Ta4Nb4Pt (I4/mmm) was studied in r²SCAN, where its L* equals 82, its colour parameter a* equals 0.00, its b* (CIELAB color) equals 5 and its CIELAB chroma C* equals 5.
Mg3Ag4Al2 (C2/m) was studied in r²SCAN, where its L* equals 86, its colour parameter a* equals 0.00, its b* (CIELAB color) equals -4 and its CIELAB chroma C* equals 4.